ωB97X-D3(BJ) gives the exit-channel complex of the gas-phase RuH(O)F3 + BH3 → RuH2(O)F2 + BH2F ligand exchange (singlet) a d(F–B) of the additional bond between the reactants of 1.55 angstrom, a bond order (Mayer) of the additional F···B bonding interaction between the reactants of 0.61 and a Hirshfeld partial charge summed over the first reactant's atoms of 0.05 e.